Calculated properties

| formula | space group | case | method | theoretical band gap [eV] |
|---|---|---|---|---|
| SrMg3SnN4 | Cm | +0.75% biaxial strain in the (001) plane | DD-r2SCANH | 2.6 |